Computed values

* hydrogen-terminated silicon (100) 2×1 surface with one hydrogen atom on every dimer atom, ordered monolayer of the alkene C10H20 (Si-H* + R-CH=CH2 → Si-CH2CH2R*, R = octyl), grafting density 3.38 molecules/nm², 2 per simulation cell: rev-vdW-DF2 (remark: this kind of calculation missed its lab check) monolayer thickness (from the uncoated surface's top atom to the molecules', not counting H) 8.0 Å
* bare α-Al2O3(0001), ordered monolayer of the carboxylic acid C5H10O2 (R-COOH → RCOO* + H*, R = butyl, H* on a surface anion), 2.56 molecules per nm², 1 per cell: rev-vdW-DF2 (remark: this kind of calculation missed its lab check) monolayer thickness (from the uncoated surface's top atom to the molecules', not counting H) 4.1 Å
* (100) face of bare copper, ordered monolayer of the alkyne C20H38 (R-C≡CH → RCC* + ½ H2, R = octadecyl), grafting density 4.51 molecules/nm², 2 per simulation cell: rev-vdW-DF2 (remark: this kind of calculation missed its lab check) monolayer thickness (from the uncoated surface's top atom to the molecules', not counting H) 19.8 Å
* (110) face of bare molybdenum, ordered monolayer of the sulfonic acid C12H26O3S (R-SO3H → RSO3* + ½ H2, R = dodecyl), grafting density 3.58 molecules/nm², 1 per simulation cell: rev-vdW-DF2 (remark: this kind of calculation missed its lab check) monolayer thickness (from the uncoated surface's top atom to the molecules', not counting H) 12.6 Å
* α-quartz SiO2(0001) with 9.7 geminal silanols per nm², ordered monolayer of the aminosilane C15H35NOSi (O-H* + R-SiMe2(NMe2) → O-SiMe2R* + HNMe2, R = 11-hydroxyundecyl), 1.95 molecules per nm², 2 per cell: rev-vdW-DF2 (remark: this kind of calculation missed its lab check) monolayer thickness (from the uncoated surface's top atom to the molecules', not counting H) 8.0 Å
* clean anatase TiO2(101) surface, ordered monolayer of the sulfonic acid C8H18O3S (R-SO3H → RSO3* + H*, R = octyl, H* on a surface anion), grafting density 2.58 molecules/nm², 1 per simulation cell: rev-vdW-DF2 (remark: this kind of calculation missed its lab check) monolayer thickness (from the uncoated surface's top atom to the molecules', not counting H) 7.0 Å
* (110) face of bare tungsten, ordered monolayer of the alkyne C8H6 (R-C≡CH → RCC* + ½ H2, R = phenyl), grafting density 4.04 molecules/nm², 2 per simulation cell: rev-vdW-DF2 (remark: this kind of calculation missed its lab check) monolayer thickness (from the uncoated surface's top atom to the molecules', not counting H) 5.7 Å
* bare monoclinic HfO2(001), ordered monolayer of the amine C12H27N (R-NH2 → RNH2*, R = dodecyl), 2.53 molecules per nm², 2 per cell: rev-vdW-DF2 (remark: this kind of calculation missed its lab check; includes a rearrangement of the surface) monolayer thickness (from the uncoated surface's top atom to the molecules', not counting H) 8.2 Å
* (0001) face of bare cobalt, ordered monolayer of the thiol C11H24OS (R-SH → RS* + ½ H2, R = 11-hydroxyundecyl), grafting density 5.44 molecules/nm², 2 per simulation cell: rev-vdW-DF2 (remark: this kind of calculation missed its lab check) monolayer thickness (from the uncoated surface's top atom to the molecules', not counting H) 15.7 Å
* bare monoclinic WO3(001), ordered monolayer of the thiol C11H24S (R-SH → RS* + H*, R = undecyl, H* on a surface anion), 1.84 molecules per nm², 1 per cell: rev-vdW-DF2 (remark: this kind of calculation missed its lab check; protons moved, so the layer isn't quite the equation's product) monolayer thickness (from the uncoated surface's top atom to the molecules', not counting H) 5.6 Å
* bare Au(111), ordered monolayer of the carboxylic acid C13H26O2 (R-COOH → RCOO* + ½ H2, R = dodecyl), 5.49 molecules per nm², 2 per cell: rev-vdW-DF2 (remark: this kind of calculation missed its lab check; without the herringbone reconstruction) monolayer thickness (from the uncoated surface's top atom to the molecules', not counting H) 16.1 Å
* (0001) face of bare ruthenium, ordered monolayer of the phosphonic acid C12H11O3P (R-PO(OH)2 → RPO3H* + ½ H2, R = biphenyl-4-yl), grafting density 3.97 molecules/nm², 2 per simulation cell: rev-vdW-DF2 (remark: this kind of calculation missed its lab check) monolayer thickness (from the uncoated surface's top atom to the molecules', not counting H) 11.4 Å